DFT results

Crystal; Symmetry; Method; Longitudinal sound velocity v_l (polycrystalline) [km s⁻¹]; Polycrystalline transverse sound velocity [km s⁻¹]; Elastic Debye temperature θ_D [K]
CuSbSn; #216; DFT-LDA; 3.645; 1.420; 171.5